Computed values

[DFT (r2SCAN)] Nb3MoRu2 in Cmmm, +1.5% biaxial strain in the (001) plane, other dimensions held: minimum optical phonon frequency ω_min at the Γ point (imaginary modes negative) = 110.2 1/cm